* Ga4 S4 Si1 (#205): r2SCAN meta-GGA electrons' distance to the next band at their edge 0.13 eV, holes' least distance to the next band, among the states near their edge 0.00 eV, hole mass in the lightest direction 1.04 mₑ, hole mass in the heaviest direction 1.04 mₑ, distance from the holes' edge to the other spin's 0.00 eV, holes' distance to the next band at their edge 0.00 eV
* Ag1 Mo2 O8 Sb1 (#12): r²SCAN+rVV10 electrons' distance to the next band at their edge 0.24 eV, holes' least distance to the next band, among the states near their edge 0.34 eV, hole mass in the lightest direction 0.95 mₑ, hole mass in the heaviest direction 4.28 mₑ, distance from the holes' edge to the other spin's 0.00 eV, holes' distance to the next band at their edge 0.41 eV
* Ba5 O2 Sb2 (#12): r2SCAN meta-GGA electrons' distance to the next band at their edge 0.39 eV, holes' least distance to the next band, among the states near their edge 0.13 eV, hole mass in the lightest direction 0.91 mₑ, hole mass in the heaviest direction 6.72 mₑ, distance from the holes' edge to the other spin's 0.00 eV, holes' distance to the next band at their edge 0.39 eV
* Dy3 O3 Sb1 (#12): r²SCAN+rVV10 electrons' distance to the next band at their edge 0.51 eV, holes' least distance to the next band, among the states near their edge 0.06 eV, hole mass in the lightest direction 0.11 mₑ, hole mass in the heaviest direction 6.54 mₑ, distance from the holes' edge to the other spin's 0.00 eV, holes' distance to the next band at their edge 0.24 eV
* Ca2CdZnS4 (I-42m): r2SCAN meta-GGA electrons' distance to the next band at their edge 1.07 eV, holes' least distance to the next band, among the states near their edge 0.00 eV, hole mass in the lightest direction 2.21 mₑ, hole mass in the heaviest direction 3.39 mₑ, distance from the holes' edge to the other spin's 0.00 eV, holes' distance to the next band at their edge 0.00 eV
* CsPrS2 (R-3m): r2SCAN meta-GGA electrons' distance to the next band at their edge 2.54 eV, holes' least distance to the next band, among the states near their edge 0.00 eV, hole mass in the lightest direction 0.81 mₑ, hole mass in the heaviest direction 3.99 mₑ, distance from the holes' edge to the other spin's 0.00 eV, holes' distance to the next band at their edge 0.00 eV
* NbBO4 (I41/amd): r²SCAN+rVV10 electrons' distance to the next band at their edge 0.97 eV, holes' least distance to the next band, among the states near their edge 0.38 eV, hole mass in the lightest direction 1.57 mₑ, hole mass in the heaviest direction 4.64 mₑ, distance from the holes' edge to the other spin's 0.00 eV, holes' distance to the next band at their edge 0.48 eV
* Ca1 Pb3 Se4 (#65): r2SCAN meta-GGA electrons' distance to the next band at their edge 0.29 eV, holes' least distance to the next band, among the states near their edge 1.28 eV, hole mass in the lightest direction 0.13 mₑ, hole mass in the heaviest direction 0.20 mₑ, distance from the holes' edge to the other spin's 0.00 eV, holes' distance to the next band at their edge 1.45 eV